When the reaction CoH* + Cl* → CoHCl(g) at the added Co atom (originally bonded to 4 Cl) on CoCl2(10-14) with a single CoCl2 unit added (in-plane supercell area: 1.49 nm2) is calculated with ωB97M-V//r²SCAN+rVV10 (remark: not checked against measurements; a structure isn't fully relaxed), the desorption energy of the etching product is 1.47 eV.

When the reaction Ga(NMe3)* + 3 F* → Ga vacancy + GaF3(NMe3)(g) at a top Ga atom (originally bonded to 5 F) on GaF3(01-12) slab at its fivefold-coordinated site (in-plane supercell area: 2.01 nm2) is calculated with RPBE//r²SCAN+rVV10 (remark: not checked against measurements), the desorption energy of the etching product is 1.45 eV.

We ran HSE06-D3(BJ)//r²SCAN+rVV10 on the reaction LaBr* + 2 Cl* → La vacancy + LaCl2Br(g) at a top La atom (originally bonded to 8 Cl) on LaCl3(10-10) (1.96 nm² cell) (remark: not checked against measurements) and found that its desorption energy of the etching product is 5.17 eV.

When the reaction Zr(TMEDA)* + 4 F* → Zr vacancy + ZrF4(TMEDA)(g) (TMEDA = tetramethylethylenediamine) at a top Zr atom (originally bonded to 6 F; already out on the surface, 6.4 Å from its lattice site) on fluorinated (-111)-oriented slab of monoclinic ZrO2 with 18.0 × 10¹⁴ fluorine atoms per cm² (reconstructed surface, 1.33 nm² cell) is calculated with r²SCAN+rVV10 (remark: not checked against measurements; the surface has many rebuilt forms, and lower ones may exist; the surface is metastable, as it has a lower form), the desorption energy of the etching product is 3.25 eV.

We ran HSE06-D3(BJ)//r²SCAN+rVV10 on the reaction Zr(C2H5)4* → Zr vacancy + Zr(C2H5)4(g) at a top Zr atom (originally bonded to 6 F) on β-ZrF4(-111) slab (in-plane supercell area: 1.80 nm2) (remark: not checked against measurements) and found that its desorption energy of the etching product is 1.57 eV.

When the reaction Zr(py)* + 4 F* → Zr vacancy + ZrF4(py)(g) (py = pyridine) at a top Zr atom (originally bonded to 6 F) on amorphous-state ZrF4 (in-plane supercell area: 1.39 nm2) is calculated with r²SCAN+rVV10 (remark: not checked against measurements; one site of one small amorphous model), the desorption energy of the etching product is 3.47 eV.

When the reaction Sn(NMe3)* + 4 F* → Sn vacancy + SnF4(NMe3)(g) at a top Sn atom (originally bonded to 6 F) on SnF4(001) (1.65 nm² cell) is calculated with r²SCAN+rVV10 (remark: not checked against measurements), the desorption energy of the etching product is 4.84 eV.

We ran rev-vdW-DF2//r²SCAN+rVV10 on the reaction Al(CH3COO)2* + F* → AlF(CH3COO)2(g) at the added Al atom (originally bonded to 5 F) on α-AlF3(01-12) carrying one AlF3 adspecies (in-plane supercell area: 1.92 nm2) (remark: not checked against measurements) and found that its desorption energy of the etching product is 3.83 eV.

When the reaction Hf(acac)4* → Hf vacancy + Hf(acac)4(g) at a top Hf atom (originally bonded to 6 F) on amorphous HfOF2 (1.39 nm² cell) is calculated with r²SCAN+rVV10 (remark: not checked against measurements; a state may be metastable; crowded by its periodic images; one site of one small amorphous model), the desorption energy of the etching product is 3.40 eV.

When the reaction Cu(CF3COO)2* → Cu vacancy + Cu(CF3COO)2(g) at a top Cu atom (originally bonded to 4 Cl) on CuCl2(001) (1.67 nm² cell) is calculated with HSE06-D3(BJ)//r²SCAN+rVV10 (remark: not checked against measurements; a lower magnetic state may exist; its electronic state is in doubt), the desorption energy of the etching product is 2.52 eV.

We ran ωB97M-V//r²SCAN+rVV10 on the reaction Sn(NMe3)* + 4 F* → Sn vacancy + SnF4(NMe3)(g) at a top Sn atom (originally bonded to 5 O and 1 F) on fluorinated (110) face of rutile-phase SnO2 carrying 9.3 fluorine atoms per square nanometer (in-plane supercell area: 1.29 nm2) (remark: not checked against measurements; a state may be metastable; sensitive to the slab's thickness) and found that its desorption energy of the etching product is 4.90 eV.

When the reaction Cr(HCOO)3* + 3 H* (on O) → Cr vacancy holding 3 H + Cr(HCOO)3(g) at a top Cr atom (originally bonded to 5 O) on adsorbate-free Cr2O3(01-12) (in-plane supercell area: 1.32 nm2) is calculated with r²SCAN+rVV10 (remark: not checked against measurements; a state may be metastable; the last uptake includes an O atom's return to its site), the desorption energy of the etching product is 5.70 eV.